Relaxed structures from a DFT study of these cases:
- interstitial O in Ni2Si (Pnma)
- interstitial O next to a vacancy of Si in Ni2Si (Pnma)
- interstitial O next to a vacancy of Ni in Ni2Si (Pnma)
- off-center O on Ni's site in Ni2Si (Pnma)

They can include metastable forms and reference structures, such as a clean host or a free molecule. Learned potentials proposed many of the starting structures, and made any amorphous part.

A periodic cell (Ni127OSi64), relaxed in r2SCAN:
192
Lattice="0 0 -14.0234 -9.8574 -7.398 -7.0117 -9.8574 7.398 7.0117" pbc="T T T"
Ni -10.685 -6.473 -17.946
Ni -9.015 -4.621 -17.114
Si -11.284 -4.625 -16.724
Si -6.366 -4.62 -16.732
Ni -12.526 -2.777 -16.086
Ni -7.615 -2.776 -16.088
Ni -10.069 -6.472 -15.462
Ni -14.982 -2.769 -15.498
Ni -10.069 -2.778 -15.467
Ni -5.165 -2.747 -15.493
Si -8.823 -4.624 -14.828
Si -13.755 -0.916 -14.828
Si -8.825 -0.929 -14.83
Si -3.887 -0.922 -14.84
Ni -11.483 -4.627 -14.441
Ni -6.541 -4.627 -14.44
Ni -16.361 -0.905 -14.447
Ni -11.483 -0.929 -14.445
Ni -6.555 -0.921 -14.444
Ni -1.639 -0.912 -14.426
Ni -13.176 -2.775 -13.61
Ni -8.225 -2.778 -13.607
Si -10.882 -6.474 -13.209
Si -15.678 -2.769 -13.23
Si -10.895 -2.778 -13.221
Si -5.953 -2.773 -13.226
Ni -9.645 -4.621 -12.579
Ni -14.558 -0.891 -12.567
Ni -9.647 -0.935 -12.588
Ni -4.719 -0.927 -12.581
Ni -12.102 -4.628 -11.96
Ni -7.186 -4.628 -11.962
Ni -17.022 -0.899 -11.952
Ni -12.109 -0.936 -11.969
Ni -7.183 -0.935 -11.965
Ni -2.26 -0.891 -11.931
Si -13.346 -2.781 -11.319
Si -8.43 -2.78 -11.322
Si -18.28 0.928 -11.327
Si -13.344 0.925 -11.323
Si -8.43 0.903 -11.333
Si -3.517 0.938 -11.314
Ni -10.708 0.909 -10.954
Ni -10.702 -6.487 -10.923
Ni -15.619 -2.767 -10.932
Ni -10.701 -2.782 -10.935
Ni -5.775 -2.778 -10.938
Ni -15.619 0.937 -10.938
Ni -5.781 0.923 -10.936
Ni -9.02 -4.629 -10.096
Ni -13.948 -0.937 -10.101
Ni -9.024 -0.933 -10.099
Ni -4.095 -0.921 -10.095
Ni -13.948 2.772 -10.103
Ni -9.027 2.753 -10.131
Ni -4.096 2.778 -10.093
Si -11.287 -4.634 -9.709
Si -6.354 -4.622 -9.719
Si -16.223 -0.92 -9.715
Si -11.291 -0.931 -9.718
Si -6.357 -0.935 -9.718
Si -1.415 -0.922 -9.702
Si -11.315 2.761 -9.749
Si -6.371 2.773 -9.722
Ni -12.531 -2.783 -9.068
Ni -7.607 -2.778 -9.074
Ni -17.468 0.932 -9.072
Ni -12.556 0.889 -9.086
Ni -7.609 0.898 -9.092
Ni -2.674 0.924 -9.078
Ni -12.55 4.635 -9.099
Ni -7.618 4.623 -9.048
Ni -10.07 -2.775 -8.46
Ni -5.138 -2.764 -8.453
Ni -15.018 0.889 -8.468
Ni -5.142 0.926 -8.45
Ni -10.082 0.963 -8.477
Ni -10.063 -6.505 -8.445
Ni -14.995 -2.783 -8.449
Si -8.741 2.809 -7.932
Si -8.834 -4.632 -7.813
Si -13.752 -0.941 -7.816
Si -8.852 -0.905 -7.811
Si -3.883 -0.921 -7.82
Si -13.897 2.767 -7.809
Si -3.898 2.769 -7.813
Si -8.809 6.436 -7.802
Ni -11.718 2.703 -7.504
Ni -11.471 -4.632 -7.427
Ni -6.558 -4.614 -7.438
Ni -16.42 -0.931 -7.428
Ni -11.476 -0.92 -7.434
Ni -6.577 -0.915 -7.439
Ni -1.611 -0.926 -7.417
Ni -6.528 2.784 -7.429
O -9.963 3.736 -7.164
Ni -13.155 -2.782 -6.588
Ni -8.252 -2.768 -6.601
Ni -18.096 0.924 -6.591
Ni -13.208 0.902 -6.588
Ni -3.29 0.918 -6.592
Ni -8.268 0.974 -6.614
Ni -13.192 4.622 -6.614
Ni -8.008 4.665 -6.53
Si -10.892 -6.477 -6.199
Si -15.829 -2.777 -6.211
Si -10.883 -2.772 -6.211
Si -5.976 -2.764 -6.219
Si -15.819 0.916 -6.207
Si -10.907 0.939 -6.225
Si -5.991 0.926 -6.204
Si -10.996 4.668 -6.167
Ni -9.645 -4.627 -5.567
Ni -14.581 -0.939 -5.563
Ni -9.652 -0.911 -5.566
Ni -4.722 -0.919 -5.583
Ni -4.696 2.74 -5.553
Ni -9.638 6.444 -5.598
Ni -14.583 2.769 -5.541
Ni -9.619 2.668 -5.354
Ni -7.183 -4.616 -4.958
Ni -17.041 -0.918 -4.951
Ni -12.117 -0.938 -4.96
Ni -7.193 -0.909 -4.964
Ni -12.107 2.799 -4.964
Ni -12.11 -4.623 -4.945
Ni -2.249 -0.941 -4.932
Ni -7.145 2.781 -4.935
Si -13.363 -2.776 -4.304
Si -8.426 -2.769 -4.316
Si -18.287 0.927 -4.307
Si -13.339 0.925 -4.303
Si -8.423 0.935 -4.297
Si -3.482 0.917 -4.304
Si -13.369 4.632 -4.315
Si -8.406 4.626 -4.281
Ni -15.642 -2.774 -3.931
Ni -10.696 -2.775 -3.926
Ni -5.783 -2.769 -3.938
Ni -15.62 0.925 -3.926
Ni -10.728 0.906 -3.916
Ni -5.763 0.923 -3.923
Ni -10.681 4.627 -3.935
Ni -13.943 -0.923 -3.087
Ni -9.015 -0.92 -3.091
Ni -4.11 -0.919 -3.096
Ni -13.938 2.777 -3.082
Ni -4.081 2.77 -3.082
Ni -9.008 6.479 -3.089
Ni -8.996 2.778 -3.023
Si -16.223 -0.92 -2.709
Si -11.292 -0.931 -2.702
Si -6.376 -0.923 -2.709
Si -1.4 -0.95 -2.666
Si -11.283 2.776 -2.715
Si -6.352 2.777 -2.694
Ni -17.454 0.935 -2.062
Ni -12.527 0.928 -2.056
Ni -7.597 0.922 -2.054
Ni -2.673 0.915 -2.056
Ni -12.525 4.628 -2.074
Ni -7.595 4.634 -2.037
Ni -14.989 0.941 -1.451
Ni -10.063 0.923 -1.447
Ni -5.139 0.927 -1.442
Ni -10.066 4.631 -1.444
Si -13.743 2.785 -0.803
Si -8.829 2.778 -0.769
Si -3.889 2.772 -0.799
Si -8.833 6.474 -0.795
Ni -11.469 2.78 -0.425
Ni -6.553 2.772 -0.415
Ni -18.08 0.922 0.416
Ni -13.158 0.935 0.415
Ni -8.237 0.919 0.418
Ni -3.318 0.933 0.429
Ni -13.15 4.632 0.417
Ni -8.246 4.63 0.441
Si -15.815 0.942 0.801
Si -10.887 0.921 0.791
Si -5.961 0.923 0.803
Si -10.883 4.625 0.819
Ni -14.575 2.79 1.434
Ni -9.656 2.771 1.452
Ni -4.723 2.778 1.451
Ni -9.647 6.472 1.474
Ni -12.113 2.783 2.046
Ni -7.191 2.767 2.056
Si -13.369 4.625 2.698
Si -8.416 4.626 2.733
Ni -10.677 4.618 3.127
Ni -8.999 6.478 3.949

A periodic cell (Ni127OSi64), relaxed in r2SCAN:
192
Lattice="0 0 -14.0234 -9.8574 -7.398 -7.0117 -9.8574 7.398 7.0117" pbc="T T T"
Ni -10.69 -6.471 -17.951
Ni -9.002 -4.622 -17.114
Si -11.288 -4.624 -16.729
Si -6.5 -4.628 -16.734
Ni -12.536 -2.778 -16.084
Ni -7.618 -2.739 -16.071
Ni -10.071 -6.46 -15.471
Ni -15.007 -2.778 -15.471
Ni -10.072 -2.781 -15.473
Ni -5.173 -2.769 -15.443
Si -8.83 -4.622 -14.821
Si -13.767 -0.938 -14.835
Si -8.825 -0.933 -14.834
Si -3.901 -0.922 -14.801
Ni -11.485 -0.937 -14.455
Ni -11.484 -4.618 -14.444
Ni -6.56 -4.63 -14.436
Ni -16.406 -0.923 -14.446
Ni -6.554 -0.919 -14.432
Ni -1.588 -0.894 -14.444
Ni -13.166 -2.774 -13.601
Ni -8.238 -2.776 -13.597
Si -10.897 -6.468 -13.221
Si -15.82 -2.774 -13.22
Si -10.893 -2.772 -13.218
Si -5.967 -2.777 -13.203
Ni -9.653 -4.621 -12.572
Ni -14.583 -0.939 -12.563
Ni -9.648 -0.924 -12.583
Ni -4.73 -0.912 -12.56
Ni -12.112 -4.615 -11.965
Ni -7.191 -4.621 -11.953
Ni -17.041 -0.935 -11.969
Ni -12.116 -0.902 -11.967
Ni -7.184 -0.936 -11.953
Ni -2.258 -0.916 -11.967
Si -13.349 -2.761 -11.316
Si -8.441 -2.773 -11.313
Si -18.276 0.921 -11.324
Si -8.413 0.919 -11.342
Si -3.504 0.927 -11.318
Si -13.379 0.96 -11.299
Ni -10.711 -6.471 -10.938
Ni -15.624 -2.777 -10.932
Ni -10.713 -2.76 -10.932
Ni -5.764 -2.777 -10.923
Ni -15.672 0.906 -10.935
Ni -10.692 0.946 -10.947
Ni -5.781 0.934 -10.937
Ni -9.02 -4.624 -10.095
Ni -13.94 -0.908 -10.094
Ni -9.028 -0.918 -10.098
Ni -4.083 -0.92 -10.09
Ni -8.964 2.746 -10.101
Ni -4.088 2.772 -10.098
Ni -14.174 2.749 -10.023
Si -11.293 -4.618 -9.717
Si -6.357 -4.627 -9.715
Si -16.216 -0.937 -9.701
Si -11.312 -0.898 -9.723
Si -6.348 -0.925 -9.712
Si -1.427 -0.923 -9.724
Si -11.137 2.773 -9.666
Si -6.366 2.784 -9.721
Ni -12.535 -2.765 -9.068
Ni -7.598 -2.771 -9.074
Ni -17.479 0.894 -9.053
Ni -7.59 0.91 -9.064
Ni -2.668 0.925 -9.077
Ni -12.535 0.995 -9.08
Ni -7.621 4.639 -9.119
Ni -12.564 4.745 -8.848
Ni -10.059 -6.445 -8.462
Ni -10.067 -2.773 -8.458
Ni -5.132 0.924 -8.457
Ni -10.071 4.627 -8.513
Ni -15.004 -2.769 -8.441
Ni -5.116 -2.775 -8.434
Ni -15.017 0.896 -8.431
Ni -10.056 0.895 -8.447
Si -8.808 -4.618 -7.813
Si -13.749 -0.922 -7.812
Si -8.805 -0.934 -7.817
Si -3.868 -0.922 -7.81
Si -13.765 2.778 -7.785
Si -8.819 2.781 -7.819
Si -3.899 2.779 -7.817
Si -8.825 6.48 -7.818
Ni -11.484 -4.616 -7.432
Ni -6.536 -4.62 -7.433
Ni -16.446 -0.937 -7.414
Ni -11.485 -0.923 -7.44
Ni -6.544 -0.925 -7.431
Ni -1.59 -0.925 -7.433
Ni -11.48 2.793 -7.447
Ni -6.551 2.779 -7.437
Ni -13.167 -2.771 -6.588
Ni -8.235 -2.774 -6.591
Ni -18.112 0.923 -6.584
Ni -13.165 0.921 -6.589
Ni -8.229 0.928 -6.596
Ni -3.31 0.939 -6.599
Ni -8.227 4.628 -6.602
Ni -13.19 4.626 -6.521
Si -10.886 -6.463 -6.209
Si -15.85 -2.776 -6.194
Si -10.893 -2.77 -6.214
Si -5.972 -2.768 -6.202
Si -15.847 0.913 -6.199
Si -10.896 0.929 -6.224
Si -5.96 0.932 -6.215
Si -10.892 4.637 -6.241
Ni -9.645 -4.622 -5.571
Ni -14.593 -0.926 -5.568
Ni -9.646 -0.921 -5.579
Ni -4.714 -0.911 -5.584
Ni -9.65 2.784 -5.586
Ni -4.718 2.782 -5.563
Ni -9.643 6.475 -5.575
Ni -14.594 2.755 -5.547
Ni -12.11 -4.627 -4.953
Ni -7.182 -4.624 -4.977
Ni -12.116 -0.925 -4.961
Ni -2.257 -0.911 -4.98
Ni -12.12 2.768 -4.971
Ni -7.177 2.767 -4.954
Ni -17.076 -0.974 -4.918
Ni -7.175 -0.927 -4.941
Si -13.343 -2.777 -4.307
Si -8.423 -2.771 -4.31
Si -18.284 0.918 -4.301
Si -13.364 0.925 -4.308
Si -8.429 0.92 -4.319
Si -3.48 0.929 -4.306
Si -13.346 4.622 -4.271
Si -8.422 4.621 -4.314
Ni -10.702 4.631 -3.958
Ni -15.594 -2.774 -3.927
Ni -10.699 -2.777 -3.931
Ni -5.777 -2.773 -3.912
Ni -15.642 0.913 -3.926
Ni -10.701 0.92 -3.947
Ni -5.749 0.921 -3.93
Ni -13.936 -0.925 -3.092
Ni -9.027 -0.924 -3.096
Ni -4.042 -0.942 -3.101
Ni -13.941 2.769 -3.072
Ni -9.013 2.77 -3.108
Ni -4.08 2.781 -3.087
Ni -9.011 6.469 -3.097
Si -11.293 2.776 -2.76
Si -16.209 -0.932 -2.705
Si -11.297 -0.928 -2.717
Si -6.324 -0.92 -2.691
Si -1.454 -0.937 -2.744
Si -6.35 2.771 -2.703
Ni -17.456 0.924 -2.057
Ni -12.522 0.924 -2.068
Ni -7.595 0.919 -2.083
Ni -12.517 4.629 -2.056
Ni -7.604 4.613 -2.061
Ni -2.673 0.938 -2.046
Ni -14.991 0.93 -1.456
Ni -10.051 0.903 -1.478
Ni -10.052 4.634 -1.504
Ni -5.135 0.923 -1.445
Si -13.72 2.773 -0.781
Si -8.827 2.772 -0.827
Si -3.9 2.78 -0.8
Si -8.855 6.471 -0.799
Ni -11.417 2.774 -0.512
Ni -6.562 2.775 -0.417
Ni -18.078 0.928 0.417
Ni -13.201 0.887 0.399
Ni -8.224 0.913 0.396
Ni -3.307 0.929 0.424
Ni -13.099 4.627 0.429
Ni -8.27 4.624 0.429
Si -15.796 0.926 0.798
Si -10.88 0.907 0.755
Si -5.966 0.934 0.809
Si -10.819 4.609 0.781
Ni -9.617 2.757 1.423
Ni -4.722 2.778 1.445
Ni -14.559 2.802 1.465
Ni -9.67 6.465 1.472
Ni -12.086 2.611 1.776
Ni -7.191 2.817 2.068
Si -13.4 4.616 2.653
Si -8.669 4.617 2.707
O -12.042 3.82 3.383
Ni -9.06 6.487 3.936

A periodic cell (Ni127OSi64), relaxed in r2SCAN:
192
Lattice="0 0 -14.0234 -9.8574 -7.398 -7.0117 -9.8574 7.398 7.0117" pbc="T T T"
Ni -10.7 -6.477 -17.928
Ni -9.026 -4.624 -17.11
Si -11.294 -4.627 -16.719
Si -6.356 -4.628 -16.734
Ni -12.542 -2.777 -16.072
Ni -7.603 -2.779 -16.091
Ni -15.029 -2.778 -15.462
Ni -10.069 -2.773 -15.469
Ni -5.129 -2.782 -15.477
Ni -10.071 -6.479 -15.43
Si -8.815 -4.616 -14.836
Si -13.777 -0.946 -14.831
Si -8.797 -0.934 -14.843
Si -3.879 -0.931 -14.825
Ni -6.536 -4.619 -14.452
Ni -11.504 -0.946 -14.456
Ni -6.518 -0.939 -14.454
Ni -11.5 -4.61 -14.444
Ni -16.441 -0.933 -14.445
Ni -1.595 -0.93 -14.421
Ni -13.173 -2.777 -13.593
Ni -8.223 -2.772 -13.608
Si -10.977 -6.431 -13.193
Si -15.848 -2.779 -13.214
Si -10.892 -2.773 -13.218
Si -5.947 -2.778 -13.223
Ni -9.639 -4.62 -12.594
Ni -14.595 -0.946 -12.567
Ni -9.64 -0.915 -12.605
Ni -4.701 -0.939 -12.57
Ni -12.112 -4.619 -11.951
Ni -7.164 -4.593 -11.967
Ni -17.049 -0.928 -11.956
Ni -12.115 -0.93 -11.962
Ni -7.167 -0.94 -11.967
Ni -2.248 -0.916 -11.953
Si -13.364 -2.773 -11.311
Si -8.437 -2.766 -11.328
Si -18.293 0.924 -11.318
Si -13.366 0.908 -11.313
Si -8.402 0.917 -11.35
Si -3.507 0.921 -11.311
Ni -10.664 -6.455 -10.911
Ni -15.636 -2.774 -10.931
Ni -10.703 -2.77 -10.933
Ni -5.741 -2.77 -10.936
Ni -15.632 0.92 -10.945
Ni -10.699 0.939 -10.945
Ni -5.794 0.942 -10.948
Ni -9.011 -4.612 -10.102
Ni -13.944 -0.926 -10.087
Ni -9.022 -0.918 -10.112
Ni -4.074 -0.927 -10.093
Ni -9.02 2.723 -10.114
Ni -13.942 2.774 -10.107
Ni -4.085 2.768 -10.088
Si -11.287 2.844 -9.794
Si -11.283 -4.617 -9.701
Si -6.34 -4.613 -9.719
Si -16.217 -0.925 -9.704
Si -11.293 -0.912 -9.718
Si -6.346 -0.922 -9.722
Si -1.432 -0.927 -9.69
Si -6.376 2.784 -9.726
Ni -12.533 -2.769 -9.064
Ni -7.599 -2.767 -9.084
Ni -17.461 0.926 -9.086
Ni -7.6 0.908 -9.072
Ni -2.678 0.923 -9.058
Ni -12.517 0.95 -9.073
Ni -7.644 4.62 -9.137
Ni -12.535 4.651 -9.113
Ni -10.094 4.642 -8.628
Ni -10.068 -2.77 -8.453
Ni -5.127 -2.767 -8.45
Ni -14.989 0.928 -8.467
Ni -10.064 0.908 -8.466
Ni -5.148 0.93 -8.466
Ni -10.061 -6.442 -8.429
Ni -15.003 -2.766 -8.444
Si -8.808 -4.608 -7.811
Si -13.757 -0.92 -7.806
Si -8.819 -0.923 -7.823
Si -3.901 -0.926 -7.809
Si -13.725 2.781 -7.826
Si -8.86 2.786 -7.838
Si -3.918 2.782 -7.81
Si -8.865 6.469 -7.791
Ni -11.436 2.796 -7.466
Ni -11.494 -4.615 -7.421
Ni -6.537 -4.617 -7.43
Ni -16.404 -0.918 -7.411
Ni -11.487 -0.924 -7.435
Ni -6.55 -0.923 -7.437
Ni -1.639 -0.928 -7.391
Ni -6.58 2.777 -7.439
Ni -13.175 -2.771 -6.582
Ni -8.234 -2.766 -6.595
Ni -13.159 0.931 -6.6
Ni -8.241 0.933 -6.606
Ni -3.357 0.933 -6.589
Ni -18.02 0.967 -6.614
Ni -13.133 4.621 -6.599
Ni -8.263 4.62 -6.613
Si -10.893 -6.468 -6.192
Si -15.831 -2.774 -6.186
Si -10.9 -2.769 -6.208
Si -5.967 -2.77 -6.21
Si -15.783 0.93 -6.214
Si -10.887 0.933 -6.225
Si -5.968 0.93 -6.219
Si -10.856 4.621 -6.222
Ni -9.652 -4.616 -5.57
Ni -14.582 -0.921 -5.555
Ni -9.653 -0.92 -5.576
Ni -4.727 -0.929 -5.561
Ni -14.559 2.781 -5.571
Ni -9.646 2.774 -5.568
Ni -4.732 2.784 -5.557
Ni -9.649 6.471 -5.546
Ni -7.195 -4.63 -4.952
Ni -12.114 -0.916 -4.959
Ni -7.193 -0.921 -4.958
Ni -12.102 2.764 -4.969
Ni -12.112 -4.639 -4.946
Ni -17.07 -1.05 -4.906
Ni -2.276 -0.86 -4.864
Ni -7.19 2.777 -4.947
Si -13.317 -2.777 -4.297
Si -8.433 -2.776 -4.314
Si -13.367 0.924 -4.314
Si -8.435 0.925 -4.321
Si -3.508 0.941 -4.289
Si -18.218 0.95 -4.319
Si -13.325 4.62 -4.306
Si -8.435 4.623 -4.31
Ni -15.555 -2.782 -3.914
Ni -10.71 -2.777 -3.924
Ni -5.795 -2.776 -3.929
Ni -15.656 0.914 -3.934
Ni -10.7 0.919 -3.929
Ni -5.774 0.928 -3.937
Ni -10.711 4.623 -3.918
Ni -13.949 -0.927 -3.088
Ni -9.021 -0.927 -3.095
Ni -4.104 -0.917 -3.076
Ni -13.932 2.77 -3.092
Ni -9.024 2.771 -3.088
Ni -4.086 2.782 -3.074
Ni -9.019 6.472 -3.077
Si -16.233 -0.93 -2.703
Si -11.291 -0.928 -2.708
Si -6.367 -0.926 -2.716
Si -1.381 -0.915 -2.668
Si -11.296 2.761 -2.715
Si -6.358 2.775 -2.699
Ni -12.539 0.906 -2.068
Ni -7.598 0.923 -2.085
Ni -7.602 4.621 -2.056
Ni -2.664 0.93 -2.045
Ni -17.438 0.985 -2.02
Ni -12.526 4.613 -2.043
Ni -15.005 0.904 -1.459
Ni -5.127 0.916 -1.466
Ni -10.055 4.608 -1.45
Ni -10.058 0.912 -1.423
Si -13.795 2.766 -0.798
Si -8.769 2.755 -0.816
Si -3.909 2.776 -0.79
Si -8.808 6.468 -0.797
Ni -11.539 2.697 -0.442
Ni -6.509 2.761 -0.408
Ni -18.098 0.926 0.427
Ni -13.237 0.896 0.411
Ni -8.137 0.878 0.393
Ni -3.311 0.921 0.424
Ni -13.147 4.619 0.447
Ni -8.23 4.606 0.43
Si -10.903 4.508 0.656
Si -15.824 0.915 0.791
Si -10.98 0.874 0.808
Si -5.906 0.914 0.795
Ni -9.629 2.6 1.354
Ni -14.598 2.774 1.449
Ni -9.572 6.715 1.41
Ni -4.722 2.775 1.466
Ni -12.148 2.723 2.037
Ni -7.226 2.862 2.077
O -10.434 5.031 2.179
Si -13.399 4.624 2.702
Si -8.792 4.635 2.735
Ni -8.942 6.579 3.978
